DFT results

the Cu-Ga compound CuGa in No. 164 was studied in r2SCAN, where its volume equals 14.1 Å³/atom. ThSnF8 in Pm was studied in r2SCAN+rVV10, where its volume equals 15.6 Å³/atom. Within r2SCAN, the calcium yttrium hydride CaY3H11 in No. 160 is found to have a volume of 9.8 Å³/atom. Tl2CuGaS3 in Cm was studied in HSE06+D3, where its volume equals 23.8 Å³/atom.